First-principles data

| formula | space group | case | functional | strain energy [meV atom⁻¹] | mean in-plane normal stress in the tension-positive convention [GPa] |
|---|---|---|---|---|---|
| Pt3Pd2In | Fddd | -2% biaxial strain in the (001) plane | PET-OMAD-S (machine-learned potential) | 11.03 | -5.556 |